Task: estimate the DFT-PBEsol result for Sn2GeSe3 (C2/c).
Answer: total-energy difference E − E(ordered Immm) 0.229 meV atom⁻¹

Task: estimate the MS-PBEl result for CaSrBa2P2O (Cmcm, No. 63).
Answer: total-energy difference E − E(ordered Immm) -7.467 meV atom⁻¹

Q: What does optPBE-vdW give for Ca2SrTe3 (C2/m, No. 12) (C2/m-ordered)?
A: The total-energy difference E − E(ordered Immm) is -2.693 meV atom⁻¹.

Task: estimate the DFT (LDA) result for RuLi2O3 (C2/m, No. 12) (remark: doubtful: it includes the strain energy of another functional's geometry).
Answer: total-energy difference E − E(ordered Immm) -27.75 meV atom⁻¹

Q: What does DFT-PBEsol give for Lu2SSe2 (Imm2, No. 44) (remark: doubtful: it relaxed to a cell whose proportions differ from the given one's by over 8%)?
A: The total-energy difference E − E(ordered Immm) is -5.315 meV atom⁻¹.

Q: What does HSE03 give for Y2S2Se (C2/m, No. 12) (remark: doubtful: it includes the strain energy of another functional's geometry)?
A: The total-energy difference E − E(ordered Immm) is 24.14 meV atom⁻¹.

Task: estimate the DFT (r2SCAN) result for GaAl2Fe9 (C2/c, No. 15) (remark: doubtful: it includes the strain energy of another functional's geometry).
Answer: total-energy difference E − E(ordered Immm) 0.025 meV atom⁻¹

Q: What does DFT (LDA) give for Sc3As2Se (C2/c) (remark: doubtful: it includes the strain energy of another functional's geometry)?
A: The total-energy difference E − E(ordered Immm) is -0.258 meV atom⁻¹.

Q: What does vdW-DF2 give for Y3PS2 (C2/m, No. 12) (C2/m-ordered) (remark: doubtful: it includes the strain energy of another functional's geometry)?
A: The total-energy difference E − E(ordered Immm) is -0.888 meV atom⁻¹.

Task: estimate the hybrid DFT (HSE06) result for Al6CuRu2 (C2/c, No. 15) (remark: doubtful: it includes the strain energy of another functional's geometry).
Answer: total-energy difference E − E(ordered Immm) 3.857 meV atom⁻¹

Q: What does hybrid DFT (HSE06) give for GaNa2I3 (C2/c, No. 15)?
A: The total-energy difference E − E(ordered Immm) is -0.399 meV atom⁻¹.

Q: What does PET-MAD-S 1.6 (machine-learned potential) give for GaIn2Sb3 (C2/c, No. 15) (remark: doubtful)?
A: The total-energy difference E − E(ordered Immm) is -0.696 meV atom⁻¹.

Task: estimate the DFT (r2SCAN) result for Sc2HfLa6 (C2/m, No. 12) (ordered, space group C2/m, 33% unlike pairs) (remark: doubtful: it includes the strain energy of another functional's geometry).
Answer: total-energy difference E − E(ordered Immm) -1.225 meV atom⁻¹

Task: estimate the optPBE-vdW result for Sr2BaO3 (C2/c, No. 15) (remark: doubtful: it includes the strain energy of another functional's geometry).
Answer: total-energy difference E − E(ordered Immm) -0.439 meV atom⁻¹

Task: estimate the DFT (r2SCAN) result for Ba2SrO3 (Immm) (Imm2 order).
Answer: total-energy difference E − E(ordered Immm) -0.001 meV atom⁻¹

Task: estimate the vdW-DF3-opt2 result for SnCd2S3 (C2/m, No. 12) (C2/m-ordered) (remark: doubtful: it includes the strain energy of another functional's geometry).
Answer: total-energy difference E − E(ordered Immm) -10.16 meV atom⁻¹

Q: What does PBEsol+D3(BJ) give for CdSr2O3 (C2/m) (remark: doubtful: it includes the strain energy of another functional's geometry)?
A: The total-energy difference E − E(ordered Immm) is 4.813 meV atom⁻¹.

Q: What does optB88-vdW give for Mg2CaS3 (C2/m, No. 12) (remark: doubtful: it includes the strain energy of another functional's geometry)?
A: The total-energy difference E − E(ordered Immm) is -8.359 meV atom⁻¹.

Q: What does optB88-vdW give for Au2SrBa3O (P1, No. 1) (remark: doubtful: it includes the strain energy of another functional's geometry)?
A: The total-energy difference E − E(ordered Immm) is 25.98 meV atom⁻¹.

Task: estimate the DFT-PBEsol result for Pb2CaTe3 (C2/m, No. 12).
Answer: total-energy difference E − E(ordered Immm) 4.287 meV atom⁻¹

Q: What does hybrid DFT (HSE06) give for SnEu2SeTe2 (Imm2, No. 44) (remark: doubtful: it includes the strain energy of another functional's geometry)?
A: The total-energy difference E − E(ordered Immm) is 4.926 meV atom⁻¹.